Calculated properties

| compound | system | theory | near-Fermi-level density of states (DOS, window half-width ≈ 0.4 eV) [states/eV per atom] |
|---|---|---|---|
| A15 Nb3Ir | gallium-on-iridium substitution, 1/8 substitution | HSE06 | 0.532 |